Calculated properties

Formula & Case & Method & Remark & Result \\
\hline
2H-WSe2 (P63/mmc) with Cl on 1.56% of the Se sites (5.0×10²⁰ cm⁻³) & bulk layered crystal, periodic array of neutral dopants, at the undoped r2SCAN+rVV10 lattice, no spin-orbit coupling & TASK on r2SCAN+rVV10 geometries & not checked against measurements; its carriers are neither clearly free nor bound & percentage contribution of chlorine to the conduction band minimum (CBM) 1.9 %; energy of the minority-spin conduction band edge relative to the majority-spin edge 0.047 eV \\
pristine AlN (10-10) facet & Si atom (in Cl3Si; bonded to 3 Cl, and to Al of the surface) of the adsorbed product of the step Si2Cl6 → SiCl3* + SiCl3* (SiCl3 = trichlorosilyl), adsorption density 1.08 nm⁻² & r2SCAN+rVV10 & the product may have lower forms & shortest Si-Cl bond distance 2.07 angstrom; length of the longest silicon–chlorine bond 2.24 angstrom; Si–Al bond length to the surface 2.69 angstrom; z coordinate relative to the highest non-hydrogen atom of the slab without adsorbate 2.5 angstrom \\
aqueous Mo-O scission with F⁻ as the etching species (MoO2(OH)-OMoO2OH cluster for MoO3) & explicit solvation by 3 further H2O, 1 mol dm⁻³ etchant, mechanism in which the metal first coordinates the new ligand & ωB97M-V/C-PCM//B3LYP-D4 & this method missed its lab check; the change with temperature is unreliable; the metal has fewer neighbors than in many solids, so may react far more easily than its film; the metal may hold too few waters; ωB97M-V's barriers on metals are below measured ones; forms with a further bridge, which can be much lower, were left out & log10 k (Eyring, per bond, k in s⁻¹, 80 °C, 1 M etchant) 6.9 \\
Ga dangling bond with two As and one O back-bond near the Al2O3/cation-terminated In0.5Ga0.5As(001) interface & 0.5 Å into the In0.5Ga0.5As from interface 2, the lower cation-terminated (001) face of In0.5Ga0.5As against Al2O3, total charge 0, reaction: Ga-F + H2O → Ga-OH + HF & HISS & one path at one site in one model; an end point may not be fully relaxed; the path dips below its start; the path dips below its end; not checked against measurements & reaction energy (negative = exothermic) -0.18 eV \\
hydroxylated (101) face of α-cristobalite SiO2 with 4.9 OH nm⁻² present as single silanols & band of the rock of CH3 bonded to Al (mixed with the motion of the slab's own bonds; antisymmetric Al-O stretch of O bonded to two Al and C; the lower in wavenumber of 2 such; 6 modes per cell) at the reacting site after the step O-SiMe3* + [AlMe2(OiPr)]2 → O-Al2Me3(OiPr)2* + SiMe4 (earlier: SiMe3(NMe2) binds at O-H and loses NMe2 as HNMe2), 1.6 nm² surface cell & r2SCAN+rVV10 & not checked against measurements; the product may have lower forms; less sure, as it couples to atoms that were held & IIR per cell (E ⊥ surface) 24 km/mol \\
Al(CH3)2 adsorbed on the I-precovered Al-terminated θ-CuAl2(001) surface (6.8 I atoms/nm²) & supercell area of 1.46 nm² & rev-vdW-DF2 & - & q_Bader(ads) 0.74 e; ΔΦ_ads -0.24 eV; highest adsorbate normal-mode frequency (harmonic approximation) 3019 cm^-1 \\
bare Ir(111) & surface Ir atom (bonded to H and 9 Ir; 0.1 Å above the adsorbate-free surface's top heavy atom) beside the adsorbed product of the step Et* → CH2=CH2* + H* (earlier: Et is adsorbed alone), coverage 0.98 per nm² & r2SCAN ΔSCF on r2SCAN+rVV10 geometries & the product may have lower forms & Ir 4f7/2 BE (vs. EF, one-point calibration to experiment) 60.56 eV; EB(Ir 4f7/2) − EB(substrate Ir 4f7/2) -0.25 eV; Ir 4f7/2 CLS in the initial-state approximation, relative to the substrate peak -0.41 eV; core-hole screening contribution to the Ir 4f7/2 BE shift relative to the substrate signal 0.16 eV \\
initially bare cubic TaN(100), then modified (added F: 1.3 per nm²) & recoil ejection of F from the surface, kick along the outward normal to the F atom, which has 1 F-Ta bond to the surface and is outermost, 0.77 nm² cell at 0 K, one trajectory after a recoil of 6.29 eV & r2SCAN molecular dynamics & the fragment may still share charge with the slab where its flight was stopped & F_restoring on F at t = 7 fs 3.16 eV/Å; F_restoring on F at t = 15.13 fs 2.29 eV/Å; F_restoring on F at t = 23.03 fs 1.60 eV/Å; F_restoring on F at t = 33.92 fs 0.85 eV/Å; F_restoring on F at t = 46.02 fs 0.45 eV/Å \\